Calculations on La2PtCu (Pmc21) with r2SCAN meta-GGA yield a lightness (L*) of 76, an a* of -2, a CIELAB b* (+ yellow, − blue) of 12 and a CIE 1976 a,b chroma of 12.

Calculations on Zr6SnBi2 (P-62m) with r2SCAN meta-GGA yield a lightness (L*) of 75, an a* of 12, a CIELAB b* (+ yellow, − blue) of 13 and a CIE 1976 a,b chroma of 18.

With r2SCAN meta-GGA, we obtain for PtCuZn (Imm2) a lightness (L*) of 81, an a* of 1, a CIELAB b* (+ yellow, − blue) of 5 and a CIE 1976 a,b chroma of 5.

With r2SCAN meta-GGA, we obtain for Sr2Pd3GaAl4 (P-4m2) a lightness (L*) of 88, an a* of -4, a CIELAB b* (+ yellow, − blue) of 8 and a CIE 1976 a,b chroma of 9.

Calculations on MgPd5In4 (P4/mmm) with r2SCAN meta-GGA yield a lightness (L*) of 73, an a* of 9, a CIELAB b* (+ yellow, − blue) of 7 and a CIE 1976 a,b chroma of 11.

With r2SCAN meta-GGA, we obtain for LaNbB4 (P6/mmm) a lightness (L*) of 78, an a* of 2, a CIELAB b* (+ yellow, − blue) of -3 and a CIE 1976 a,b chroma of 3.

With r2SCAN meta-GGA, we obtain for ScZr2Ga2 (P4/mbm) a lightness (L*) of 72, an a* of 7, a CIELAB b* (+ yellow, − blue) of 5 and a CIE 1976 a,b chroma of 8.

With r2SCAN meta-GGA, we obtain for AgZn8Ga2 (C2/m) a lightness (L*) of 92, an a* of 0.00, a CIELAB b* (+ yellow, − blue) of -1 and a CIE 1976 a,b chroma of 1.

Calculations on La5SnTe4 (I4/m) with r2SCAN+rVV10 yield a lightness (L*) of 62, an a* of -1, a CIELAB b* (+ yellow, − blue) of 7 and a CIE 1976 a,b chroma of 7.

With r2SCAN meta-GGA, we obtain for Sc4GaC2As (P-6m2) a lightness (L*) of 77, an a* of -1, a CIELAB b* (+ yellow, − blue) of 8 and a CIE 1976 a,b chroma of 8.

With r2SCAN meta-GGA, we obtain for ScRhInAl4 (P4/mmm) a lightness (L*) of 77, an a* of -4, a CIELAB b* (+ yellow, − blue) of 4 and a CIE 1976 a,b chroma of 5.

With r2SCAN meta-GGA, we obtain for Ti3RhP2 (P-4m2) a lightness (L*) of 80, an a* of -2, a CIELAB b* (+ yellow, − blue) of 4 and a CIE 1976 a,b chroma of 4.

With r2SCAN meta-GGA, we obtain for La3Rh4In2 (C2/m) a lightness (L*) of 77, an a* of -1, a CIELAB b* (+ yellow, − blue) of 1 and a CIE 1976 a,b chroma of 1.

With r2SCAN meta-GGA, we obtain for Hf4AuC2 (Cmcm) a lightness (L*) of 70, an a* of 7, a CIELAB b* (+ yellow, − blue) of 3 and a CIE 1976 a,b chroma of 8.

With r2SCAN meta-GGA, we obtain for PrPd2As2 (I4/mmm) a lightness (L*) of 75, an a* of 2, a CIELAB b* (+ yellow, − blue) of 3 and a CIE 1976 a,b chroma of 4.

Calculations on TaGe2 (P4/nmm) with r2SCAN meta-GGA yield a lightness (L*) of 70, an a* of 1, a CIELAB b* (+ yellow, − blue) of -5 and a CIE 1976 a,b chroma of 5.

With r2SCAN meta-GGA, we obtain for IrPd4Al5 (P4/mmm) a lightness (L*) of 73, an a* of 12, a CIELAB b* (+ yellow, − blue) of 21 and a CIE 1976 a,b chroma of 25.

Calculations on Y3Rh7Si4 (C2/m) with r2SCAN meta-GGA yield a lightness (L*) of 79, an a* of 0.00, a CIELAB b* (+ yellow, − blue) of 1 and a CIE 1976 a,b chroma of 1.

With r2SCAN meta-GGA, we obtain for RuPtGa2 (P4/mmm) a lightness (L*) of 76, an a* of -1, a CIELAB b* (+ yellow, − blue) of 4 and a CIE 1976 a,b chroma of 4.

With r2SCAN meta-GGA, we obtain for Sr5Ge7 (P-62m) a lightness (L*) of 70, an a* of -3, a CIELAB b* (+ yellow, − blue) of -7 and a CIE 1976 a,b chroma of 8.

Calculations on La6P5Se (C2/m) with r2SCAN+rVV10 yield a lightness (L*) of 62, an a* of 1, a CIELAB b* (+ yellow, − blue) of 3 and a CIE 1976 a,b chroma of 3.

With r2SCAN meta-GGA, we obtain for Ba2RuNbO6 (Fm-3m) a lightness (L*) of 59, an a* of 10, a CIELAB b* (+ yellow, − blue) of 4 and a CIE 1976 a,b chroma of 10.

With r2SCAN meta-GGA, we obtain for Ba2Cu2Ga (Immm) a lightness (L*) of 79, an a* of -3, a CIELAB b* (+ yellow, − blue) of 9 and a CIE 1976 a,b chroma of 10.

Calculations on CaScPt (Pnma) with r2SCAN meta-GGA yield a lightness (L*) of 75, an a* of -2, a CIELAB b* (+ yellow, − blue) of 17 and a CIE 1976 a,b chroma of 17.

With r2SCAN meta-GGA, we obtain for Au4ZnAl2 (Pbam) a lightness (L*) of 83, an a* of 0.00, a CIELAB b* (+ yellow, − blue) of -3 and a CIE 1976 a,b chroma of 3.

With r2SCAN meta-GGA, we obtain for La2Ni4ZnGe3 (P-4m2) a lightness (L*) of 76, an a* of 3, a CIELAB b* (+ yellow, − blue) of 8 and a CIE 1976 a,b chroma of 9.

Calculations on Y2Pt4CuSb3 (P-4m2) with r2SCAN meta-GGA yield a lightness (L*) of 72, an a* of -1, a CIELAB b* (+ yellow, − blue) of 2 and a CIE 1976 a,b chroma of 2.

Calculations on PdSb3 (Im-3) with r2SCAN+rVV10 yield a lightness (L*) of 81, an a* of 1, a CIELAB b* (+ yellow, − blue) of 5 and a CIE 1976 a,b chroma of 5.

With r2SCAN meta-GGA, we obtain for Sc2ZrInO (P4/mmm) a lightness (L*) of 78, an a* of 4, a CIELAB b* (+ yellow, − blue) of -2 and a CIE 1976 a,b chroma of 4.

Calculations on EuIn4 (C2/m) with r2SCAN meta-GGA yield a lightness (L*) of 84, an a* of 0.00, a CIELAB b* (+ yellow, − blue) of -1 and a CIE 1976 a,b chroma of 1.

With r2SCAN meta-GGA, we obtain for Ca5Au2Ge2 (Cmce) a lightness (L*) of 69, an a* of -2, a CIELAB b* (+ yellow, − blue) of -11 and a CIE 1976 a,b chroma of 11.

Calculations on LaMgIr (Pnma) with r2SCAN meta-GGA yield a lightness (L*) of 77, an a* of -2, a CIELAB b* (+ yellow, − blue) of 0.00 and a CIE 1976 a,b chroma of 2.